DFT results

1. Mo (Im$\bar{3}$m), randomly distributed Sb_Mo substitutional defects, N$_{defects}$/N$_{sites}$ = 3.0/100: DFT-PBEsol atomic RMSD from ideal lattice sites 0.04 Å, largest principal strain against the equal-volume perfect lattice in any cell, good to 2 points 0.1 %
2. Al (Fm$\bar{3}$m), randomly distributed Ag_Al substitutional defects, N$_{defects}$/N$_{sites}$ = 5.8/100: DFT-PBEsol atomic RMSD from ideal lattice sites 0.01 Å, largest principal strain against the equal-volume perfect lattice in any cell, good to 2 points 0.8 %
3. CuAl2 (I4/mcm), randomly placed Mo atoms on Al sites, 6.2 per 100 lattice sites, or 9% of the Al sites: DFT-PBEsol atomic RMSD from ideal lattice sites 0.16 Å, largest principal strain against the equal-volume perfect lattice in any cell, good to 2 points 1.7 %
4. chromium silicide Cr$_3$Si (Pm$\bar{3}$n), randomly distributed Cr vacancies, starting from ferromagnetic order, with defects on 8% of chromium positions, or 6.2 out of 100 sites in the crystal: DFT-PBEsol (remark: from only one cell) atomic RMSD from ideal lattice sites 0.06 Å, largest principal strain against the equal-volume perfect lattice in any cell, good to 2 points 0.7 %